Simulation summary

GGA-PBEsol predicts that tin-doped tetragonal ZrO$_2$ (P42/nmc) with 6.25% of cation sites taken by Sn and 1.56% of O sites empty without charge compensation (stress-free, one quasi-random Zr30Sn2O63 cell) (remark: not checked against measurements) has a shortest edge of the pseudocubic cell of 5.074 Å, a middle edge of the pseudocubic cell of 5.075 Å and a longest edge of the pseudocubic cell of 5.196 Å.

PBEsol on rescaled r2SCAN geometries gives a freestanding 3.98-nm-thick (110)-oriented thin film of Ta [Im-3m, No. 229] (17 atomic layers, 300 K, current along [001]) (remark: not checked against measurements) a ballistic conductance per width (Fermi level shifted by -0.2 eV) of 96.8 G₀/nm, a ballistic conductance per width (Fermi level shifted by -0.1 eV) of 92.4 G₀/nm, a ballistic conductance per width (Fermi level shifted by +0.1 eV) of 82.3 G₀/nm and a ballistic conductance per width (Fermi level shifted by +0.2 eV) of 77.7 G₀/nm.

r²SCAN gives B-doped layered hexagonal AlN (16.7% of cation sites, layers held flat) (clamped to the wurtzite phase's (0001) plane at +1% biaxial strain, one quasi-random Al40B8N48 cell) (remark: not checked against measurements) an energy relative to the wurtzite film of 324.3 meV per formula unit.

r2SCAN ΔSCF on r2SCAN+rVV10 geometries gives a C atom (in C6H15HfN2; bonded to 2 H, N and C) of the adsorbed product of the step O-Hf(NEtMe)3* → O-Hf(NEtMe)(NMeCHMe)* + HNEtMe (earlier: Hf(NEtMe)4 binds at O-H and loses NEtMe as HNEtMe) on hydroxylated monoclinic HfO2(-111), with 2.3 terminal OH and 2.3 bridging OH per nm² (coverage 0.76 per nm²) (remark: not checked against measurements; the product may have lower forms) a core-level C 1s binding-energy shift (relative to C bonded to 2 H, N and C in gaseous Hf(NEtMe)4) of -0.08 eV, an initial-state part of the C 1s shift (relative to C bonded to 2 H, N and C in gaseous Hf(NEtMe)4) of 1.01 eV and a final-state (screening) part of the C 1s shift (relative to C bonded to 2 H, N and C in gaseous Hf(NEtMe)4) of -1.09 eV.

transition-state theory on rev-vdW-DF2//r2SCAN+rVV10 predicts that the reaction O-H* + TiI4 → O-TiI3* + HI on methyl-terminated amorphous SiO$_2$ with residual OH (2.8 Si-CH$_3$ and 1.4 OH per nm²), a model of SiOCH (1.45 nm² cell, gas at 10 Pa) (remark: this method missed its lab check on sticking probabilities; one patch of a glass that a learned potential made; the slab may have a lower form) has a Arrhenius activation energy of the reaction from the adsorbed state (250 °C) of 0.35 eV, a log10 of the rate constant of the reaction from the adsorbed state in s⁻¹ (250 °C) of 9.0, a log10 of the reverse rate constant in s⁻¹ (250 °C) of 6.6 and a log10 of the reaction probability per collision (250 °C) of -4.2.

ωB97M(2)//PBE0-D3(BJ) gives the gas-phase reaction SeHPh → Se + C6H6 (remark: not checked against measurements) a reaction enthalpy at 298 K of 158.7 kJ/mol.

PBEsol (partly with r2SCAN force constants) + T-matrix and Boltzmann transport predicts that boron on the gallium site (B$_{\mathrm{Ga}}$) in GaAs (gallium arsenide) (neutral) (remark: the same calculation in r2SCAN missed its lab check) has a threshold defect concentration (lowering the lattice thermal conductivity at 300 K by 10%) of 2.7e+19 cm⁻³ and a threshold defect concentration (lowering the lattice thermal conductivity at 300 K by 50%) of 4.4e+20 cm⁻³.

ωB97M-V/C-PCM//B3LYP-D4 with no outer waters and a literature proton hydration energy gives the aqueous equilibrium [Ti(OH)4(H2O)2] + HSO3⁻ + H⁺ ⇌ [Ti(SO3)(OH)2(H2O)2] + 2 H2O (ligand, in any protonation state: sulfite) (remark: not checked against measurements, and ωB97M-V/SMD's mean absolute error on binding constants is 8.1 log units) a log10 of the equilibrium constant at 25 °C of 8.5.

r²SCAN predicts that interstitial N at the coincidence interface of Si-terminated CoSi2(111) with bcc Ta(110) (one solute atom per 1.22 nm², matched at 5:8 surface cells, rotated by 24.7°, Ta strained by 0.5% and -1.5%) (remark: not checked against measurements; an idealized interface, with no sites tried inside the Ta; the conductor would break within itself first) has a free-surface segregation energy from an interstitial site in bulk CoSi2 (negative if bound) (solute on the Ta fracture surface) of -4.88 eV.

transition-state theory on RPBE//r2SCAN+rVV10 predicts that the reaction SiH4(g) → SiH3* + H* (dissociative adsorption) at facing atoms of two dimer rows (bare Si and bare Si) on clean Si(001)-2×1 (2.36 nm² cell) (remark: r2SCAN+rVV10 missed its lab check on barriers; a state with two lone dangling bonds may have a lower, spin-polarized form) has a log10 of the rate of crossing the barrier in s⁻¹ (from the gas at 1 Torr, per free site, 400 °C) of -0.1, a log10 of the rate of crossing the barrier in s⁻¹ (from the gas at 1 Torr, per free site, 600 °C) of 0.6, a log10 of the rate of crossing the barrier in s⁻¹ (from the gas at 1 Torr, per free site, 800 °C) of 1.0 and a log10 of the rate of crossing the barrier in s⁻¹ (from the gas at 1 Torr, per free site, 1000 °C) of 1.3.

ωB97M-V//ωB97X-D3(BJ) gives anion dissociation (WO$_2$Cl⁻ → WO$_2$⁻ + Cl, gas phase) (remark: not checked against measurements) a dissociation energy at 0 K of 5.29 eV.

r²SCAN gives an extra Cu atom in amorphous SiOₓ with x = 1.75 (charge -1, mean over cells' lowest sites) (remark: the glass is a bond-switching model) a net spin moment of 0 μB.

r2SCAN+rVV10 predicts that the Wulff shape of polar orthorhombic (Pca21) ZrO2 (polar axis c, with water at a chemical potential of -1.0 eV from a free molecule's energy at 0 K, built from the faces (001), (010), (011), (100), (101), (110), (111)) (remark: not checked against measurements) has an area share of the (101) faces of 6 %.

r²SCAN predicts that Si-site V impurity at the basal 30° Shockley partial dislocation with C core in SiC [P6$_3$mc, No. 186] (4H polytype, Burgers vector 1/3⟨1-100⟩, line along ⟨11-20⟩, glide plane (0001), core structure: glide set, with its core atoms paired along the line, one defect per 12.3 Å of line) (remark: this method missed its lab check in Si) has a binding energy to the dislocation (positive if they attract, Fermi level 0.44 eV above the valence band) of 0.41 eV and a binding energy to the dislocation (positive if they attract, Fermi level 1.85 eV above the valence band) of 1.13 eV.

r2SCAN+rVV10 gives the reaction Mo(cht)(CO)3 → Mo(cht)(CO)2* + CO (Mo(cht)(CO)3 = tricarbonyl(cycloheptatriene)molybdenum) at a full inhibitor layer of butanal (bound by butanal → C4H8O*; 0.9 per nm²) on a-Si$_3$N$_4$ with 4.3 NH$_2$/nm² and 4.3 NH/nm² (1.16 nm² cell) (remark: not checked against measurements; an unconfirmed saddle; its edge-sharing tetrahedra may be unusually reactive; one patch of a glass that a learned potential made; the slab has a lower form) a transition-state energy (relative to the separated reactants) of 0.47 eV, an activation barrier (from the adsorbed state) of 1.40 eV and a shift of the transition-state energy by the inhibitor (inhibited less uninhibited surface, each at its best site) of -0.10 eV.

HSE06 (relaxed in HSE06) predicts that H_i defect in amorphous In-Ga oxide, cation ratio In:Ga = 1:1 (180-atom sample no. 1) (remark: a learned potential made the glass; not checked against measurements; the RPA puts such levels lower in energy) has a transition level below conduction band (+1/-1, between each charge's most stable site, counting only the hydride at -1) of -0.96 eV and a transition level below conduction band (+1/-1, between each charge's most stable site) of -0.69 eV.

LAK with a full core hole on r2SCAN geometries predicts that an O atom (neighbours Ga at 1.92 Å (which has 4 O), Zn at 2.08 Å (4 O), Zn at 2.08 Å (4 O), In at 2.18 Å (5 O)) in non-crystalline InGaZnO$_4$ (defect-free, quenched sample 4, 1 eV broadening, energy scale calibrated to ZnO's measured peak) (remark: such values missed their lab check; a learned potential made the glass) has an onset of the O K-edge absorption (where the cross-section reaches 0.25 Mb) of 532.20 eV, a centroid of the O K-edge absorption (over 528 to 548 eV) of 538.40 eV, a peak energy of the O K-edge absorption (1st of 4 peaks) of 535.2 eV, a peak energy of the O K-edge absorption (2nd of 4 peaks) of 536.7 eV, a peak energy of the O K-edge absorption (3rd of 4 peaks) of 542.3 eV and a peak energy of the O K-edge absorption (4th of 4 peaks) of 545.0 eV.

rev-vdW-DF2 gives C$_2$H$_5$* → C$_2$H$_4$* + H* on the Sc/Si-terminated ScSi(010) surface (lattice constants c < a < b) (remark: this method missed its lab check) an activation barrier from the adsorbed reactant of 0.87 eV.

r2SCAN-D4//ωB97X-D3(BJ) gives the gas-phase ion-pair formation e⁻ + MgMe2 → MgMe⁺ + CH3⁻ + e⁻ (remark: not checked against measurements) a thermochemical threshold energy at 0 K of 9.30 eV.

harmonic transition-state theory on RPBE//rev-vdW-DF2 gives the reaction Al(CH3CH(CH2)CH3)3Br* → Al(CH3CH(CH2)CH3)3* + Br* on Al-terminated Al3Ti(110) a log10 of the forward rate constant in s⁻¹ (200 °C) of 9.2, a log10 of the forward rate constant in s⁻¹ (300 °C) of 9.9, a log10 of the forward rate constant in s⁻¹ (400 °C) of 10.5 and a log10 of the backward rate constant in s⁻¹ (300 °C, per site at unit coverages) of 12.4.

ωB97X-D3(BJ) gives gaseous ZnCl2(SMe2)⁺ (doublet, in loosely held pieces, cation of: dichloro(dimethyl sulfide)zinc) a Hirshfeld charge on the Zn atom of 0.61 e, a least positive Hirshfeld charge on one Cl atom of -0.22 e, a most positive Hirshfeld charge on one Cl atom of -0.18 e, a Hirshfeld spin population on the Zn atom of 0.01, a lowest Hirshfeld spin population on one Cl atom of 0.00 and a highest Hirshfeld spin population on one Cl atom of 0.13.

r²SCAN gives C [Fd-3m, No. 227] (under a constant hydrostatic pressure of 8 GPa, in tension along [100], other stresses relaxed, stress and strain counted from the hydrostatic state) a distance between the C-C neighbours that the load stretches most (at 27.5% tensile strain) of 1.690 Å, a distance between the C-C neighbours that the load stretches most (at 30% tensile strain) of 1.708 Å, a distance between the C-C neighbours that the load stretches most (at 32.5% tensile strain) of 1.726 Å, a distance between the C-C neighbours that the load stretches most (at 35% tensile strain) of 1.745 Å, a distance between the C-C neighbours that the load stretches most (at 37.5% tensile strain) of 1.764 Å and a distance between the C-C neighbours that the load stretches most (at 40% tensile strain) of 1.784 Å.

harmonic transition-state theory on optB88-vdW//rev-vdW-DF2 predicts that the *SiHOCH(CH$_2$N(CH$_3$)$_2$)(CH$_3$) → *dmap + *SiH step on nickel (111) (dmap: 1-dimethylamino-2-propoxide) (remark: the same calculation in rev-vdW-DF2 missed its lab check on barriers) has a log10 of the forward rate constant in s⁻¹ (200 °C) of 3.4, a log10 of the forward rate constant in s⁻¹ (300 °C) of 5.1, a log10 of the forward rate constant in s⁻¹ (400 °C) of 6.3 and a log10 of the backward rate constant in s⁻¹ (300 °C, per site at unit coverages) of 6.9.

RPBE predicts that Ta4 cluster on Cu(111) (unreacted with the surface) (remark: the same calculation in r2SCAN+rVV10 missed its lab check) has an energy of the heaped or upright form less the flat-lying form of 0.25 eV.

vdW-DF2 gives AlCl₃ on p(2×2)-O/Pt(111), 0.25 ML O in fcc hollows (coverage 0.94 per nm², intact) (remark: not checked against measurements) an adsorption energy (against half a free Al2Cl6 molecule) of -1.06 eV.

r2SCAN+rVV10 predicts that perovskite CaTiO$_3$ with 1 Ga_Ti and 1 Nb_Ti substitutions in 8 formula units (lowest arrangement found, stress-free, space group P1) (remark: not checked against measurements) has an effective coordination number of Ti of 5.9, a largest displacement of Ti from its ideal site of 0.08 Å, a mean bond length of Nb of 1.972 Å, a shortest bond of Nb of 1.954 Å, an effective coordination number of Nb of 6 and a largest displacement of Nb from its ideal site of 0.01 Å.

r2SCAN ΔSCF on HSE06 geometries predicts that an O atom (bonded to 3 Al at 1.77 to 2.12 Å; 2.8 Å from the defect's centre; 2.7 Å into the amorphous Al2O3 from the interface) at an O vacancy (charge 0; 3.3 Å into the amorphous Al2O3 from the interface) in a stack of Al2O3 on cation-terminated In0.5Ga0.5As(001) (remark: atoms' shifts narrowly missed their lab check; one small model of the interface; the alloy is an ordered stand-in) has a core-level O 1s binding-energy shift (relative to the same atom without the defect) of 0.46 eV.

DFT-LDA gives wurtzite ZnO doped with 50% Mg on the cation sites ((0001) film at +3% biaxial strain, one quasi-random Zn24Mg24O48 cell, single domain) (remark: not checked against measurements) a piezoelectric constant e33 of 2.63 C/m², a piezoelectric constant e31 of -0.66 C/m², a piezoelectric constant e15 of -0.33 C/m² and a piezoelectric constant e31,f of a clamped film of -4.18 C/m².

RPBE//rev-vdW-DF2 gives wurtzite ZnO [P63mc] (remark: not checked against measurements; has imaginary modes) a formation energy of -1.30 eV/atom. Experimentally, it has a formation enthalpy of -348.5 kJ/mol (wurtzite, 298 K).

r2SCAN+rVV10 gives one H2 molecule in SiOₓ (amorphous, x = 1.5, cell formula Si$_{44}$O$_{66}$) (at one cell's lowest site, centred 2.98 Å from the nearest atom of the undisturbed glass, closest contact H to O 2.61 Å, at rest) (remark: the glass is a bond-switching model) a harmonic wavenumber of the guest with the glass held still (highest mode) of 4340 cm-1, a harmonic wavenumber of the guest with the glass held still (2nd highest mode) of 250 cm-1, a harmonic wavenumber of the guest with the glass held still (3rd highest mode) of 220 cm-1, a harmonic wavenumber of the guest with the glass held still (4th highest mode) of 180 cm-1 and a harmonic wavenumber of the guest with the glass held still (5th highest mode) of 140 cm-1.

transition-state theory on optB88-vdW//r2SCAN+rVV10 gives bis(cyclopentadienyl)dihydridomolybdenum adsorbed on a full inhibitor layer of bis(dimethylamino)dimethylsilane (bound by SiMe2(NMe2)2 → SiC4H12N* + C2H6N*; 1.3 per nm²) on bare W(110) (1.48 nm² cell) (remark: not checked against measurements; with estimated vibrations) a Arrhenius activation energy of molecular desorption (250 °C) of 0.70 eV, a log10 of the rate constant of molecular desorption in s⁻¹ (150 °C) of 8.6, a log10 of the rate constant of molecular desorption in s⁻¹ (250 °C) of 10.3 and a log10 of the rate constant of molecular desorption in s⁻¹ (350 °C) of 11.3.

r2SCAN+rVV10 predicts that one K atom on free-standing monolayer h-BN with a four-atom hole (one N and its three neighbours) whose 6 rim atoms each carry one H (at the transition state for passing through) has a shortest K-B distance of 3.02 Å and a deformation energy of the sheet of 1.19 eV.